{"formula": "Pb₂ZrTiO₆", "sg": "P4mm", "case": "substitutional aluminum impurity at the lead site (Al_Pb), 1 of 6 replaced", "xc": "PBEsol", "substitution energy [eV]": -0.78}
{"formula": "Ga₄P₂AsSb", "sg": "P3m1", "case": "substitutional selenium impurity at the antimony site (Se_Sb), 1 of 4 replaced", "xc": "PBE", "remark": "doubtful", "substitution energy [eV]": -0.58}
{"formula": "HgZnS₂", "sg": "P3m1", "case": "substitutional chlorine impurity at the sulfur site (Cl_S) (site 1 of 6), 1 of 18 replaced", "xc": "r2SCAN+rVV10", "substitution energy [eV]": 0.02}
{"formula": "full-Heusler VCo₂Sn", "case": "substitutional aluminum impurity at the tin site (Al_Sn), 1 of 8 replaced", "xc": "PET-OMat-S (machine-learned potential)", "substitution energy [eV]": -1.42}
{"formula": "Ge₃N₄", "sg": "I4̄3d", "case": "substitutional antimony impurity at the germanium site (Sb_Ge), 1 of 12 replaced", "xc": "r2SCAN", "remark": "doubtful: it includes the strain energy of another functional's geometry", "substitution energy [eV]": 3.41}
{"formula": "AuCuSnBi", "sg": "P3m1", "case": "In substituting for Sn, 1 in 9", "xc": "MACE-MPA-0 (machine-learned potential)", "substitution energy [eV]": -0.04}
{"formula": "TaSiC2", "sg": "P3m1", "case": "As substituting for C (site 5 of 6), 1 in 18", "xc": "PBE", "remark": "doubtful: it includes the strain energy of another functional's geometry", "substitution energy [eV]": 1.28}
{"formula": "rock-salt ScS", "sg": "Fm-3m", "case": "P substituting for S, 1 in 16", "xc": "MACE-MPA-0 (machine-learned potential)", "substitution energy [eV]": 0.36}
{"formula": "B1 ZrN", "case": "substitutional carbon impurity at the nitrogen site (C_N), 1 of 16 replaced", "xc": "r2SCAN", "remark": "doubtful", "substitution energy [eV]": 1.34}
{"formula": "CdSnP2", "sg": "R3m", "case": "In substituting for Sn, 1 in 7", "xc": "LDA", "remark": "doubtful: it includes the strain energy of another functional's geometry", "substitution energy [eV]": -0.30}
{"formula": "CdCr₂Se₄", "sg": "I4₁/amd", "case": "substitutional lead impurity at the chromium site (Pb_Cr), 1 of 8 replaced", "xc": "PET-OMat-S (machine-learned potential)", "substitution energy [eV]": 0.93}
{"formula": "MoSTe", "sg": "Cm", "case": "substitutional scandium impurity at the molybdenum site (Sc_Mo) (site 1 of 3), 1 of 9 replaced", "xc": "PBE+D3(BJ)", "substitution energy [eV]": -0.17}
{"formula": "HgTe", "sg": "P3221", "case": "Li substituting for Hg, 1 in 12", "xc": "PET-OMAD-S (machine-learned potential)", "substitution energy [eV]": -0.90}
{"formula": "Ga₄Al₂As₅Sb", "sg": "P3m1", "case": "substitutional tellurium impurity at the arsenic site (Te_As) (site 2 of 5), 1 of 15 replaced", "xc": "SevenNet-l3i5 (machine-learned potential)", "substitution energy [eV]": 0.23}
{"formula": "D019 WIr3", "sg": "P63/mmc", "case": "Ta substituting for W, 1 in 6", "xc": "PBEsol", "substitution energy [eV]": -1.36}
{"formula": "Si₄C₃Ge", "sg": "P4̄3m", "case": "substitutional gallium impurity at the silicon site (Ga_Si), 1 of 32 replaced", "xc": "r2SCAN", "substitution energy [eV]": 0.91}
{"formula": "TiSi₂O₆", "sg": "C2", "case": "substitutional fluorine impurity at the oxygen site (F_O) (site 3 of 3), 1 of 24 replaced", "xc": "r2SCAN", "remark": "doubtful: it includes the strain energy of another functional's geometry", "substitution energy [eV]": 1.31}
{"formula": "Ti₈Si₇Ge", "sg": "P2/m", "case": "substitutional gallium impurity at the silicon site (Ga_Si) (site 5 of 5), 1 of 14 replaced", "xc": "MACE-MPA-0 (machine-learned potential)", "substitution energy [eV]": 0.25}
{"formula": "3C-SiC", "sg": "F-43m", "case": "N substituting for C, 1 in 16", "xc": "PBEsol", "substitution energy [eV]": -0.92}
{"formula": "VMo₃N₄", "sg": "P3̄m1", "case": "substitutional titanium impurity at the vanadium site (Ti_V), 1 of 4 replaced", "xc": "PET-MAD-S 1.6 (machine-learned potential)", "substitution energy [eV]": -1.17}
{"formula": "Cd₂SeTe", "sg": "R3m", "case": "substitutional antimony impurity at the tellurium site (Sb_Te), -1.2% biaxial strain in the (0001) plane (cubic {111}), 1 in 7 substituted", "xc": "revPBE+D3(BJ)", "remark": "doubtful: it includes the strain energy of another functional's geometry", "substitution energy [eV]": 1.69}
{"formula": "WReO6", "sg": "P4/mmm", "case": "Nb substituting for W, 1 in 4", "xc": "PBE", "remark": "doubtful", "substitution energy [eV]": -0.89}
{"formula": "Na3As-type Li₃P", "case": "substitutional tin impurity at the phosphorus site (Sn_P), +2% biaxial strain in the (0001) plane, 1/18 doping", "xc": "r2SCAN", "remark": "doubtful: it includes the strain energy of another functional's geometry", "substitution energy [eV]": 2.63}
{"formula": "In₂Ga₂P₃As", "sg": "R3m", "case": "substitutional selenium impurity at the phosphorus site (Se_P) (next to 3 Ga and 1 In), 1 of 12 replaced", "xc": "r2SCAN", "remark": "doubtful", "substitution energy [eV]": 0.27}